First-principles data

Crystal & Space group & System & Functional & Remark & Result \\
\hline
vanadium selenide V$_{2}$Se$_{3}$ & No. 167 & - & DFT (PBEsol) & - & density of states within about 0.2 eV of the Fermi energy 0.778 states/eV per atom \\
Pb2 S1 Se3 Sn2 & No. 99 & - & BEEF-vdW & - & cell volume per atom 29.5 Å3/atom \\
As3 La4 P1 Pd2 Pt2 & No. 5 & -2% (001) biaxial strain & DFT (PBEsol) & - & average in-plane normal stress (+ tensile, − compressive) -5.932 GPa \\
4H-Ge & P63/mmc & +1.5% shear strain between [0001] and [11-20] & Tersoff (force field) & - & E$_{strained}$ − E$_{unstrained}$ 0.856 meV/atom; shear stress τ 0.803 GPa \\
Br4 Cl2 Na2 Se1 & No. 87 & - & TM & - & cell volume per atom 27.0 Å3/atom \\
Co$_{3}$NiAl$_{2}$ intermetallic & No. 8 & - & HSE06 hybrid DFT & doubtful & cell volume per atom 12.4 Å3/atom \\
Ca3Nb2O8 & R-3m & - & MACE-MPA-0 (machine-learned potential) & - & elastic stiffness constant C$_{11}$ 114.5 GPa; elastic stiffness constant C$_{12}$ 65.59 GPa; elastic stiffness constant C$_{13}$ 70.42 GPa; elastic stiffness constant C$_{33}$ 228.9 GPa; elastic stiffness constant C$_{44}$ -90.08 GPa \\
Ta$_{4}$Mo$_{3}$W intermetallic & No. 123 & - & DFT (PBEsol) & - & density of states within about 0.2 eV of the Fermi energy 0.642 states/eV per atom \\
Zr$_{2}$Ag$_{2}$Mg$_{3}$Sn intermetallic & No. 69 & lattice parameters set to Zr$_{2}$Ag$_{2}$In$_{3}$Sn values & vdW-DF-cx & - & density of states within about 0.2 eV of the Fermi energy 0.664 states/eV per atom \\
Al4 As1 B1 P4 & No. 82 & - & MACE-MPA-0 (machine-learned potential) & - & enthalpy of formation -0.45 eV/atom \\
Ge10 Pb1 Sn5 & No. 156 & biaxially strained by +2% in the (0001) plane, cell otherwise fixed & PET-OMat-S (machine-learned potential) & - & E$_{strained}$ − E$_{unstrained}$ 7.525 meV/atom; average in-plane normal stress (+ tensile, − compressive) 1.988 GPa \\
Fe$_{3}$Pd intermetallic & No. 10 & - & rev-vdW-DF2 & - & density of states within about 0.2 eV of the Fermi energy 0.797 states/eV per atom; average electron speed at the Fermi level 3.285 10⁵ m/s; degree of spin polarisation around E$_{F}$ -56.39 %; largest local spin magnetic moment μ$_{spin}$ 2.678 Bohr magnetons \\